Crystal  Space group  Case  Theory  Remark  Result
MoW2Ta2  I4mm  under uniaxial strain of +2% in the [100] direction  GGA-PBEsol  -  frequency of the lowest Γ-point optical mode (negative values denote imaginary frequencies) 95.23 cm^-1
Al2Ga3P4Sb  R3m  -  GGA-PBEsol  -  frequency of the lowest Γ-point optical mode (negative values denote imaginary frequencies) 40.21 cm^-1; Tr(κL)/3 at 300 K 18.63 W m⁻¹ K⁻¹; 300 K lattice thermal conductivity (LTC) transverse to the c axis 24.04 W m⁻¹ K⁻¹; average lattice thermal conductivity of the isotopically pure crystal at 300 K 18.96 W m⁻¹ K⁻¹
Ca4O3  P-43m  -  GGA-PBEsol  -  frequency of the lowest Γ-point optical mode (negative values denote imaginary frequencies) 165.5 cm^-1; Tr(κL)/3 at 300 K 14.26 W m⁻¹ K⁻¹; average lattice thermal conductivity of the isotopically pure crystal at 300 K 14.59 W m⁻¹ K⁻¹
β-WB  Cmcm  +2.4% uniaxial strain along [010], other dimensions held  HSE  -  frequency of the lowest Γ-point optical mode (negative values denote imaginary frequencies) 139.1 cm^-1
BiSb3Se4Te2  Pm  -  PET-OMat-S+D3(BJ) (machine-learned potential)  -  frequency of the lowest Γ-point optical mode (negative values denote imaginary frequencies) 37.66 cm^-1
Sr2OBrI  C2/m  -  SevenNet-l3i5 (machine-learned potential)  -  frequency of the lowest Γ-point optical mode (negative values denote imaginary frequencies) 32.19 cm^-1
1T-SnSe2  P-3m1  -  CHGNet 0.3.0+D3(BJ) (machine-learned potential)  doubtful: it relaxed to a cell whose proportions differ from the given one's by over 8%  frequency of the lowest Γ-point optical mode (negative values denote imaginary frequencies) 79.71 cm^-1
InAlLa2Sr4O2  I4/mmm  -  MACE-MPA-0 (machine-learned potential)  -  frequency of the lowest Γ-point optical mode (negative values denote imaginary frequencies) -71.91 cm^-1
Pt3Hf3Ge2C  I-4m2  -  PET-OMAD-S (machine-learned potential)  -  frequency of the lowest Γ-point optical mode (negative values denote imaginary frequencies) 31.78 cm^-1
W4La2SiGe3C2  I4mm  under uniaxial strain of +0.8% in the [110] direction  PET-MAD-S 1.6 (machine-learned potential)  -  frequency of the lowest Γ-point optical mode (negative values denote imaginary frequencies) 86.89 cm^-1
NiTaTi2  P4/mmm  -  PET-OMat-S (machine-learned potential)  -  frequency of the lowest Γ-point optical mode (negative values denote imaginary frequencies) 108.2 cm^-1
MoSi2-type Au2Al  I4/mmm  +2% biaxial strain in the (110) plane  EAM (force field)  -  frequency of the lowest Γ-point optical mode (negative values denote imaginary frequencies) 83.50 cm^-1